First-principles data

At the MACE-MPA-0 (machine-learned potential) level, MgLaPt(100) surface in P4/nmm (thickness t = 6.3 Å) shows a specific surface energy of 0.9 J m⁻².